{"formula": "In7GaSe5S3", "sg": "P3m1", "xc": "optB86b-vdW", "electron effective mass m* [m_0]": 0.16}
{"formula": "Tl2TeS4", "sg": "C2/m", "xc": "PBEsol+D3(BJ)", "electron effective mass m* [m_0]": 0.30}
{"formula": "CuCsC2", "sg": "P4/mmm", "xc": "MGGAC", "electron effective mass m* [m_0]": 0.47}
{"formula": "MgBe4SSe4", "sg": "R3m", "xc": "r2SCAN", "electron effective mass m* [m_0]": 0.38}
{"formula": "KTaSe2", "sg": "P63/mmc", "xc": "LDA", "electron effective mass m* [m_0]": 0.67}
{"formula": "Hf2Ca3S7", "sg": "I4/mmm", "xc": "HSE06", "electron effective mass m* [m_0]": 0.26}
{"formula": "AlS", "sg": "Cmcm", "case": "lattice parameters set to GaS values", "xc": "HSE06+D3(BJ)", "remark": "doubtful", "electron effective mass m* [m_0]": 0.48}
{"formula": "RbGeCl3", "sg": "R-3", "xc": "r2SCAN", "electron effective mass m* [m_0]": 1.18}
{"formula": "GeC2N2Se2", "sg": "P-1", "xc": "rev-vdW-DF2", "remark": "doubtful", "electron effective mass m* [m_0]": 0.78}
{"formula": "Mg6SSeTe4", "sg": "P3m1", "case": "sheared by +1.12% between the [0001] and [11-20] axes", "xc": "mBEEF", "electron effective mass m* [m_0]": 0.32}
{"formula": "Cd4PbSe5", "sg": "I-4", "xc": "WC", "electron effective mass m* [m_0]": 2.46}
{"formula": "CaB2O3F2", "sg": "P31m", "xc": "r2SCAN", "remark": "doubtful", "electron effective mass m* [m_0]": 2.77}
{"formula": "WSc6O12", "sg": "R-3", "case": "1.5 GPa", "xc": "LAK", "remark": "doubtful", "electron effective mass m* [m_0]": 4.85}
{"formula": "CoCdMgAs2O8", "sg": "P1", "case": "(001) in-plane biaxial strain of +1.6%", "xc": "r2SCAN", "remark": "doubtful: the result may have an error that comes from the set-up or the analysis", "electron effective mass m* [m_0]": 0.46}
{"formula": "Sc2CF2", "sg": "R-3m", "case": "+0.75% shear strain between [11-20] and [0001]", "xc": "rev-vdW-DF2", "remark": "doubtful: the result may have an error that comes from the set-up or the analysis", "electron effective mass m* [m_0]": 0.66}
{"formula": "HfSnO4", "sg": "P-4m2", "xc": "PBEsol", "electron effective mass m* [m_0]": 0.29}
{"formula": "InAuS2", "sg": "P42/m", "case": "(001) in-plane biaxial strain of +0.5%", "xc": "MGGAC", "electron effective mass m* [m_0]": 1.53}
{"formula": "Pb2CPNIBr", "sg": "Pm", "xc": "PBEsol", "remark": "doubtful", "electron effective mass m* [m_0]": 0.64}
{"formula": "KHCl2", "sg": "R-3m", "xc": "rev-vdW-DF2", "electron effective mass m* [m_0]": 0.50}
{"formula": "CO2", "sg": "Cmce", "case": "0.5 GPa", "xc": "HSE06", "electron effective mass m* [m_0]": 0.71}
{"formula": "InI3", "case": "2D form", "xc": "HSE06", "electron effective mass m* [m_0]": 1.34}
{"formula": "C22H12Se4", "sg": "P-1", "xc": "SG4", "electron effective mass m* [m_0]": 2.02}
{"formula": "RhCs3Cl6", "sg": "R-3", "xc": "r2SCAN", "electron effective mass m* [m_0]": 1.24}
{"formula": "Ti2ZrCaO7", "sg": "C2", "xc": "r2SCAN", "electron effective mass m* [m_0]": 2.71}